formula & symmetry & system & method & result \\
\hline
rhombohedral ordered Sc0.5Al0.5N & #166 & +2% biaxial strain parallel to (0001) & PBEsol on HSE06 bands with spin–orbit coupling & spherically averaged electron mobility μn (300 K) 349.3 cm²/Vs; electron mobility μn (avg. in strained plane, T = 300 K) 383.7 cm²/Vs; 300 K electron mobility, perpendicular to the plane of strain 280.6 cm²/Vs \\
rhombohedral ordered ReSTe0.75Se0.25 & #160 & - & HISS & E_mix (ref. ReSTe and ReSSe, both F-43m) 11.58 meV/atom \\